First-principles data

amorphous InGaZnO4 (a-InGaZnO4), O atom (bonded to 1 In, 1 Ga and 1 Zn; 2.77 Å from the defect) at an O vacancy holding one H (charge -1; as H on metal; the missing O was bonded to 2 Ga and 1 Zn; nearest metals Ga at 1.9 Å, Zn at 2.1 Å, Ga at 2.7 Å, Ga at 3.1 Å and Zn at 3.4 Å) by LAK on r2SCAN geometries (remark: such values missed their lab check; a learned potential made the glass; it may ionize in a larger cell; metals trap two of the electrons, and in HSE06 such forms are almost never as stable as charge +1) → ¹⁷O quadrupolar coupling constant C_Q 3.91 MHz